Calculated properties

Crystal & Symmetry & System & Functional & Remark & Result \\
\hline
Pt5ZrSi (111) & P4/mmm, #123 & - & DFT-r2SCAN & - & work function 4.94 eV \\
LHO pyrochlore & - & interstitial He (He_i) & DFT-r2SCAN & in a cell of 22 atoms & binding energy of one added He atom -0.92 eV; volume that one added He atom takes up 2.5 Å³ \\
GaMg2SbO6 & R3, #146 & - & r2SCAN+rVV10 & - & formation energy -2.38 eV/atom \\
Bi2Si3O9 & P63/m & - & DFT-HSE06 & - & computed band gap 5.27 eV \\
Mg10Zn11Al2Si21P44 & C2 & - & LAK & - & computed band gap 0.74 eV \\
Si3S5 & P-1, #2 & - & r2SCAN+rVV10 & - & computed band gap 2.26 eV \\
B3AsP2 (010) & Cc, #9 & - & r2SCAN+rVV10 & - & ionization potential 5.59 eV \\
Sn2KI4Br & P2_1/c, #14 & - & a fit to the RPA's screening (on r2SCAN's bands) & - & inverse range of the screening 1.11 Å⁻¹ \\
KMnS2 & I-42d & (101) surface & DFT-r2SCAN & - & surface energy 0.44 J/m2 \\
Hf8HgZn2C6Bi & P21/m & - & DFT-r2SCAN & - & shear modulus 96 GPa; Young's modulus 237 GPa \\
LiSc7AlN4H7F20 & P1, #1 & - & DFT-r2SCAN & - & formation energy -3.05 eV/atom \\
Mg3V7C8 & I4/m & interstitial H & DFT-r2SCAN & - & binding energy of one added H atom 0.98 eV; volume that one added H atom takes up -2.4 Å³; change of the cell's net moment with one H atom added 0.00 μB \\
ordered Mg0.5Zn0.5GaAlTeSe3 & C2, #5 & - & r2SCAN+rVV10 & - & formation energy -0.83 eV/atom \\
HfGe2O6 & P-31m, #162 & - & G₀W₀@r2SCAN (with r2SCAN's spin-orbit coupling added) & - & computed least direct gap by G0W0 with spin-orbit coupling 6.71 eV; computed excess of the least direct gap over the band gap by G0W0 with spin-orbit coupling 0.26 eV \\
In2Y4Se7 (010) & C2/m, #12 & - & r2SCAN+rVV10 & - & surface energy 0.70 J/m2 \\
scheelite-type ZnSrF4 (001) & - & - & DFT-r2SCAN & - & ionization potential 8.30 eV \\
K3Bi2V3O12 & C2/c & - & DFT-r2SCAN & - & shear modulus 26 GPa; Young's modulus 65 GPa \\
CdBiSbO6 & P4_2nm, #102 & - & r2SCAN+rVV10 & - & density 7.68 g/cm³; cohesive energy 3.94 eV/atom; states at Fermi level 0.025 per eV per atom \\
ordered GaSb0.25P0.75 & P6_3mc, #186 & - & r2SCAN+rVV10 & - & bulk modulus 78 GPa \\
Nb3Lu2N & P4/nmm, #129 & - & DFT-r2SCAN & the magnetic order is undecided & magnetic moment 0.01 μB/atom \\
Be4Cu9Mg8 & P1, #1 & - & DFT-PBEsol & - & volume 13.8 Å³/atom \\
Zn3NiMg2 & R-3m, #166 & - & DFT-HSE06 & - & computed band gap 0.00 eV \\
Ir8Ta5Ti3Li3Si8 & R3m, #160 & - & DFT-r2SCAN & - & bulk modulus 210 GPa \\
IrBa3O6 & R-3c, #167 & - & DFT-HSE06 & - & computed band gap 2.27 eV \\